Simulation summary

Ag2Cu2TeO6 [C2/m] was studied in DFT-PBEsol (remark: not the ground state), where its volume equals 14 Å^3/atom. Cd3PbSSeTe2 [Fmmm] was studied in PET-OMAD-S (machine-learned potential), where its max. Γ phonon freq. (computed cell) equals 198.7 cm^-1. In_Ge (site 1 of 2) in SnGe₂Si₃N₈ [Pm] (sublattice concentration 1/4) was studied in DFT-r2SCAN, where its cell spin magnetic moment equals 0.999 Bohr magnetons and its largest local magnetic moment (spin contribution) equals 0.354 Bohr magnetons. Within DFT-PBEsol, the (110) surface of Mg2NiAg [Fm-3m] (4.5 Å film) is found to have an E_vac − EF of 3.6 eV. Co_Ge× in Co₇Ge [Pmm2] (32-atom cell, Ge-rich growth conditions) was studied in DFT-PBEsol, where its energy of formation equals 0.4 eV. Within DFT-PBEsol, ZnRh₅Mg₄ [P4/mmm] is found to have an incompressibility of 137 GPa. Ge_In (next to 3 As and 1 P) in Ga₃In₂P₂As₃ [Cm] (sublattice concentration 1/6) was studied in DFT-r2SCAN (remark: doubtful), where its ΔE_sub equals 1.2 eV. Ag_Ru in Cu₂Co₃RuTi₆ [P4mm] (sublattice concentration 1/4) was studied in DFT-r2SCAN (remark: doubtful), where its lattice parameter along the a axis equals 3.030 angstrom, its c equals 18.28 angstrom, its mean distance between the dopant and its 8 nearest neighbours equals 2.712 angstrom and its volumetric strain based on volume per atom equals 0.690 %.